{"compound": "ZrTi₂V₆", "space_group": "C2/m", "system": "under an applied pressure of 5 GPa", "method": "optPBE-vdW", "theoretical energy gap [eV]": 0.00}
{"compound": "ZrRuFeSi", "space_group": "F-43m", "method": "PBEsol+DMFT", "theoretical energy gap [eV]": 0.00}
{"compound": "SbAlI₆", "space_group": "C2/m", "method": "HSE06+D3", "theoretical energy gap [eV]": 2.90}
{"compound": "B2 NiHf", "method": "HSE06", "theoretical energy gap [eV]": 0.00}
{"compound": "C₁₆H₄I₄P₄", "space_group": "P1̄", "system": "under an applied pressure of 1.5 GPa", "method": "vdW-DF-cx", "theoretical energy gap [eV]": 1.04}
{"compound": "Sc₂Hg₃Sb₄", "space_group": "P4̄3m", "system": "+1.2% [110] uniaxial strain", "method": "GGA-PBEsol", "theoretical energy gap [eV]": 0.30}
{"compound": "Ni2AuZn", "space_group": "P4/mmm", "method": "r²SCAN", "theoretical energy gap [eV]": 0.00}
{"compound": "SrAg₂Sn₃", "space_group": "P6/mmm", "method": "HSE06", "theoretical energy gap [eV]": 0.00}
{"compound": "BaCa₃Ge₄O₁₂", "space_group": "Pm", "system": "(100)-plane biaxial strain: -1.2%", "method": "LC-ωPBE", "theoretical energy gap [eV]": 8.76}
{"compound": "HfZr₂SiC₄", "space_group": "P3m1", "method": "HSE06", "theoretical energy gap [eV]": 1.75}
{"compound": "SrSnTi2O6", "space_group": "R3", "system": "at 4 GPa", "method": "HSE06", "theoretical energy gap [eV]": 3.01}
{"compound": "HgInGa₄Se₈", "space_group": "P4̄2m", "system": "(001)-plane biaxial strain: -1%", "method": "HSE06", "theoretical energy gap [eV]": 0.00}
{"compound": "Hf₄TiSe₅Te₅", "space_group": "P3m1", "system": "-0.75% [11̄00] uniaxial strain", "method": "r²SCAN+rVV10", "theoretical energy gap [eV]": 0.00}
{"compound": "CdSe", "space_group": "Fm-3m", "experiment": "CdSe (P63mc): band gap 1.7 eV (bulk)", "method": "HSEsol", "remark": "doubtful", "theoretical energy gap [eV]": 0.24}
{"compound": "TiAlO3", "space_group": "R-3", "system": "+1.5% biaxial strain in the (0001) plane", "method": "mBEEF", "theoretical energy gap [eV]": 0.00}
{"compound": "HfNi₂Si₂", "space_group": "I4/mmm", "system": "+1% strain along the [110] axis, no transverse cell relaxation", "method": "r²SCAN", "theoretical energy gap [eV]": 0.00}
{"compound": "Mg₆SnAl", "space_group": "P4/mmm", "method": "HSEsol", "theoretical energy gap [eV]": 0.00}
{"compound": "TaRuCoGa", "space_group": "F4̄3m", "system": "(111)-plane biaxial strain: -1%", "method": "HSE06", "theoretical energy gap [eV]": 0.00}
{"compound": "iron tungstate", "space_group": "P1̄", "system": "lattice fixed to that of CuWO₄", "method": "optPBE-vdW", "theoretical energy gap [eV]": 0.00}
{"compound": "Na₂La₂SbCl₅", "space_group": "I4/mmm", "system": "under an applied pressure of 0.5 GPa", "method": "evGW@r²SCAN", "theoretical energy gap [eV]": 0.35}
{"compound": "CdZn₅S₆", "space_group": "R3", "method": "PBEsol+U", "theoretical energy gap [eV]": 2.12}
{"compound": "V₃ZrS₈", "space_group": "R3̄m", "method": "r²SCAN+D3(BJ)", "theoretical energy gap [eV]": 0.00}
{"compound": "PtCuGaAl", "space_group": "F4̄3m", "method": "HSEsol+SOC", "theoretical energy gap [eV]": 0.00}
{"compound": "Y₄HfAu₅", "space_group": "P4/mmm", "method": "LAK", "theoretical energy gap [eV]": 0.00}
{"compound": "C₄HClN₂S₂", "space_group": "P2₁/c", "system": "under an applied pressure of 1.5 GPa", "method": "LAK", "theoretical energy gap [eV]": 1.69}
{"compound": "In4AlPSb4", "space_group": "Imm2", "method": "HSE06", "theoretical energy gap [eV]": 0.35}
{"compound": "MoPt₃Si₂", "space_group": "P4/mmm", "method": "HSE06", "theoretical energy gap [eV]": 0.00}
{"compound": "K₂ScTlCl₆", "space_group": "R3", "system": "R3 ordering, 100% unlike pairs", "method": "HSE06", "theoretical energy gap [eV]": 4.95}
{"compound": "BaCaMnO4", "space_group": "I4mm", "system": "on the lattice of BaSrMnO4", "method": "MS-PBEl", "theoretical energy gap [eV]": 0.98}
{"compound": "Pb₅Ge₄Si₇", "space_group": "Pm", "system": "+3.6% shear, axes [010] and [001]", "method": "HSE06", "theoretical energy gap [eV]": 0.00}
{"compound": "Pb₂BiTaO₆", "space_group": "P4/mmm", "system": "under an applied pressure of 8 GPa", "method": "WC", "theoretical energy gap [eV]": 0.00}
{"compound": "CuGaSi₂O₆", "space_group": "R3", "method": "HSE06", "theoretical energy gap [eV]": 2.40}